First-principles data

Within N12, the neutral oxygen interstitial in tetragonal manganese platinum nitride (Mn3PtN) (P-4m2, #115) (40-atom supercell, referenced to the pure elements) (remark: doubtful: it includes the strain energy of another functional's geometry) is found to have a formation energy of -0.55 eV.

A neutral Al-on-Ti antisite (next to 3 Al, 3 Cu and 6 Ti) in Ti2CuAl3 (P3m1) (24-atom cell, from the pure elements) was studied in HSE06 (remark: doubtful: it includes the strain energy of another functional's geometry), where its formation energy equals -0.64 eV.

Within PBEsol, the neutral rhodium vacancy (next to 3 Sn and 6 U) in hexagonal URhSn intermetallic (P-62m, #189) (27-atom supercell, referenced to the pure elements) is found to have a formation energy of 2.35 eV.

A neutral Ir-on-Ca antisite in Ca2Ir3ZnGa4 (P-4m2) (30-atom cell, from the pure elements) was studied in HSE06 (remark: doubtful: it includes the strain energy of another functional's geometry), where its formation energy equals 3.12 eV.